Task: estimate the PET-MAD-S 1.6 (machine-learned potential) result for Sr2SH2 (I4/mmm).
Answer: volume 18.8 Å³/atom

Task: estimate the PET-OMat-S (machine-learned potential) result for monoclinic PtK₂SeS (#15).
Answer: bulk modulus 30 GPa

Q: What does DFT-HSE06 give for cubic AuSrBaAs (#216)?
A: The calculated band gap is 0.88 eV.

Q: What does DFT-HSE06 give for trigonal Cu₂InLaO₄ (#164)?
A: The formation energy is -1.77 eV/atom.